Calculated properties

| Crystal | Symmetry | System | Method | Result |
|---|---|---|---|---|
| TlNO₃ | R3m | cell parameters taken from KNO₃ | HSE06 | calculated smallest valence-to-conduction band gap at the same k-point 4.673 eV |
| Cs2SCl6 | Fm-3m | - | DD-r2SCANH | calculated smallest valence-to-conduction band gap at the same k-point 4.236 eV |
| Al₂GaAs₂Sb | Imm2 | biaxially strained by +2.4% in the (010) plane | LDA | calculated smallest valence-to-conduction band gap at the same k-point 0.817 eV |
| Ag3VTe4 | P-43m | -2% biaxial strain in the (110) plane | HISS | calculated smallest valence-to-conduction band gap at the same k-point 1.514 eV; energy difference ΔE with respect to the unstrained lattice 2.515 meV atom⁻¹; mean in-plane stress σ∥ (positive = tensile) -0.584 GPa |